The (11$\bar{2}$0) face of wurtsalt ZrZnN$_2$ (6.5 Å film) was studied in HSE06, where its calculated band gap equals 3.25 eV.
Within r²SCAN+rVV10, a sheet of MnSnS4 [P2/m] (2 layers) is found to have an electron affinity of 6.39 eV.
Neutral v$_{N}$ (site 1 of 3) in WCaSr$_2$N$_4$ [Pmn2$_1$, orthorhombic] (32-atom cell) was studied in r²SCAN+rVV10, where its net spin moment of the cell equals 1 μB.
In$_4$Bi$_3$LaO$_{12}$ [Pm, monoclinic] was studied in HSE06@PBE, where its calculated band gap equals 3.93 eV.